Calculated properties

Task: estimate the r2SCAN result for K2SBr3Cl3 in Fmm2.
Answer: formation energy referenced to the Fm-3m phases of K2SCl6 and K2SBr6 5.932 meV/atom

Task: estimate the HSE06 result for tetragonal K2SBr5Cl in I4mm (remark: doubtful: the cell and its end members may not have kept one structure).
Answer: formation energy referenced to the Fm-3m phases of K2SCl6 and K2SBr6 3.045 meV/atom